Crystal, Symmetry, Theory, Remark, Highest optical phonon frequency at Γ [cm-1]
trigonal AuAg2Sb, "P-3m1, No. 164", PET-MAD-S 1.6 (machine-learned potential), without LO-TO splitting, 148